First-principles data

amorphous InGaZnO4 with a low mass density of 5.24 g cm⁻³, Ga atom (neighbours O at 1.83, 1.83 and 1.88 Å; nearest metal Ga at 3.14 Å; 1.73 Å from the defect) with the most spin in its sphere at an O vacancy (charge +1; the missing O was bonded to 2 Ga and 2 Zn; nearest metals Ga at 1.7 Å, Zn at 2.1 Å, Zn at 2.3 Å, Ga at 2.6 Å and Zn at 3.5 Å)
functional: r2SCAN
remark: a learned potential made the glass; the structure isn't a minimum in HSE06; this form is never the stable one in HSE06
N_s↑ − N_s↓ in the atom's PAW sphere: 0.096 electrons
atomic p spin population (PAW sphere): 0.102 electrons
spin-up minus spin-down d occupation in the atom's PAW sphere: 0.008 electrons